Mo(100) + 20.2 Cl/nm² (adsorbed on the bare surface), lateral cell area of 0.79 nm² by r2SCAN+rVV10 (remark: a rebuilt layer, which a real surface needn't reach; from a provisional projection; r2SCAN+rVV10's magnetism here may be an artefact) -> average back-bond ICOHP to Mo before surface modification (bonds that stay intact, surface Mo that receives 1 added Cl) -2.03 eV, avg. ICOHP (Mo–Mo back bonds, intact), after modification, surface Mo bound to 1 added Cl -2.22 eV